Simulation summary

Crystal  Space group  Method  C_abs/V of a small sphere in water (400–700 nm) [μm²/μm³]  C_abs/V of a small sphere in water (700–1350 nm) [μm²/μm³]
YAuGa3  I4mm  DFT (r2SCAN)  11  3.4
YPt2Ag  P4/mmm  DFT (r2SCAN)  12  2.7
La6SbSe3S2  C2/m  r2SCAN+rVV10  20  25
Zr2RhAu  P4/mmm, No. 123  DFT (r2SCAN)  23  3.6
ZrTaSe4  P2/m, No. 10  r2SCAN+rVV10  20  6.6
BaSrPdAu  Amm2, No. 38  DFT (r2SCAN)  25  8.1
Sc2HfAu3  Cmmm, No. 65  DFT (r2SCAN)  25  9.0
Y4PtIn12  Im-3m, No. 229  DFT (r2SCAN)  13  3.8
PaPdSi  P3m1, No. 156  DFT (r2SCAN)  14  4.3
SnGeS2  Pmm2  DFT (r2SCAN)  8.1  2.1
Ca4GaSi3  Pmm2, No. 25  DFT (r2SCAN)  13  5.6
CrUS3  Pnma, No. 62  DFT (r2SCAN)  7.4  6.4